Simulation summary

* V3CrGa2N2 [P3m1]: r²SCAN + SOC magnetic anisotropy constant 0.15 MJ/m³, magnetic anisotropy energy 0.028 meV per magnetic atom
* Ni₃Cu [No. 194]: r²SCAN + SOC magnetic anisotropy constant -0.28 MJ/m³, magnetic anisotropy energy -0.025 meV per magnetic atom
* Al6Ge5 [R-3c], Ge vacancy, site 18e at 0.35 0 0.25: DFT-HSE06 transition level above valence band (0/-1) 0.36 eV, transition level below conduction band (0/-1) 0.47 eV, transition level above valence band (-1/-2) 0.44 eV, transition level below conduction band (-1/-2) 0.39 eV, transition level above valence band (-2/-3) 0.63 eV, transition level below conduction band (-2/-3) 0.20 eV
* FrCr₅S₈ [No. 12]: DFT-r2SCAN Neel temperature 135 K, Curie Weiss temperature 103 K, fastest magnon speed 6.8 km/s, slowest magnon speed 3.3 km/s
* boron disulfide [No. 14]: r²SCAN+rVV10 and r²SCAN hole polaron mass 3.3 m_e
* FeAgZn₆ [No. 123]: r²SCAN + SOC magnetic anisotropy constant -0.15 MJ/m³, magnetic anisotropy energy -0.10 meV per magnetic atom
* alpha-zinc diphosphide, electrons in the conduction band: HSE06 + SOC Seebeck coefficient at 900 K (doping 1e+18 per cm³) -663 μV/K, Seebeck coefficient at 900 K (doping 1e+19 per cm³) -465 μV/K, Seebeck coefficient at 900 K (doping 1e+20 per cm³) -271 μV/K, Seebeck coefficient at 900 K (doping 1e+21 per cm³) -115 μV/K
* scandium orthoniobate [No. 30], niobium-on-scandium antisite (NbSc): r²SCAN with HSE06 band edges transition level above valence band (-1/-2) 4.53 eV, transition level below conduction band (-1/-2) 0.39 eV
* KZn₂(BO₃)Br₂ [No. 155], absolute temperature 300 K: DFT-r2SCAN lattice thermal conductivity within one 100 nm grain (a) 1.5 W/(m K), lattice thermal conductivity within one 100 nm grain (b) 1.5 W/(m K), lattice thermal conductivity within one 100 nm grain (c) 0.65 W/(m K)
* Lu2Si2O7 [P43212]: DFT-r2SCAN (remark: signs depend on the cell's orientation) Pockels coefficient (r41) 0.02 pm/V
* MnRhGa₂ [No. 123]: r²SCAN + SOC magnetic anisotropy constant 0.27 MJ/m³, magnetic anisotropy energy 0.092 meV per magnetic atom
* La4RuPt2 [Pbam]: DFT-r2SCAN field gradient Vzz (Pt) -11.4 ×10²¹ V/m², field gradient's asymmetry (Pt) 0.02
* Fm-3m Pt(111) on I-42d SiO2(101): r²SCAN+rVV10 (remark: this method failed a lab check: work of separation) work of separation 0.76 J/m²
* AgScZrS₄ [No. 74]: DFT-r2SCAN hole polaron mass 0.73 m_e
* RbMnH₃ [No. 194]: r²SCAN + SOC orbital moments (spins along c, Mn) 0.009 μB, orbital moments (spins along b, Mn) 0.004 μB
* MgHfPt [No. 62]: DFT-r2SCAN field gradient Vzz (Hf) 6.59 ×10²¹ V/m², field gradient's asymmetry (Hf) 0.13
* Nb₃Rh/a-SiO₂ gate stack: DFT-r2SCAN (remark: a learned potential made the glass) unrelaxed work of separation 1.813 J/m²
* RbCu₂Br₃ [No. 63], holes in the valence band: HSE06 + SOC (remark: The holes are so heavy that they may hop rather than move in bands, which the calculation assumes) Seebeck coefficient at 600 K (doping 1e+18 per cm³) 808 μV/K, Seebeck coefficient at 600 K (doping 1e+19 per cm³) 610 μV/K, Seebeck coefficient at 600 K (doping 1e+20 per cm³) 412 μV/K, Seebeck coefficient at 600 K (doping 1e+21 per cm³) 218 μV/K
* CaPtInSn [No. 12]: DFT-r2SCAN field gradient Vzz (Pt) -7.19 ×10²¹ V/m², field gradient's asymmetry (Pt) 0.73
* LiNbO3-type ZnGeO3 [R3c], Cl on O's site, in the growth that favours it most: r²SCAN with HSE06 band edges (remark: further charges may be stable) formation energy with Fermi level at valence band top (charge +1) 0.13 eV
* CrSb2F [I4/mmm]: r²SCAN + SOC orbital moments (spins along c, Cr) -0.010 μB, orbital moments (spins along a, Cr) 0.004 μB
* Co₂Ni₂Ir [No. 12], 193Ir Mössbauer spectrum: DFT-r2SCAN quadrupole splitting (Ir) -0.48 mm/s, field gradient Vzz (Ir) -2.94 ×10²¹ V/m², field gradient's asymmetry (Ir) 0.57
* HgGeSe [No. 156]: HSE06 + SOC undoped conductivity over relaxation time (300 K) 0.075 ×10¹⁸ per Ω m s
* Y₅Ag₄Au [No. 123], 197Au Mössbauer spectrum: DFT-r2SCAN quadrupole splitting (Au) -0.44 mm/s, field gradient Vzz (Au) -4.17 ×10²¹ V/m², field gradient's asymmetry (Au) 0.00